Calculated properties

According to finite-field PBEsol, those unreacted Si-H bonds that were held in place (14 per cell) around the step Cl* + H* → HCl(g) (with one atom from each of two neighbouring top atoms that aren't dimerised (GeH-Cl and GeH-H); each site atom also has an outer H) on otherwise H-covered Si(001)-2×1 (2.4 nm² cell) (remark: not checked against measurements; each bond is taken as a local mode) has a total IR intensity of their stretching modes before the reaction step (electric field normal to the surface) of 157 km/mol. At the finite-field PBEsol level, those unreacted O-H bonds that were held in place (5 per cell) around the step O-SiH2I* + H2O → O-SiH2(OH)* + HI (earlier: SiH2I2 binds at O-H and loses I as HI) on α-cristobalite SiO2(101) with 4.9 single silanols per nm² (1.6 nm² cell) (remark: not checked against measurements; the product may have lower forms; each bond is taken as a local mode) shows a combined infrared band strength of their stretches following the step, for polarisation normal to the surface of 32 km/mol. At the finite-field PBEsol level, those unreacted N-H bonds that were held in place (4 per cell) around the step N-H* + MoO2Cl2 → N-MoO2Cl* + HCl on aminated monoclinic HfO2(001), with 3.8 bridging NH2 and 3.8 bridging OH per nm² (1.1 nm² cell) (remark: not checked against measurements; the product may have lower forms; each bond is taken as a local mode) shows a combined infrared band strength of their stretches following the step, for polarisation normal to the surface of 11 km/mol.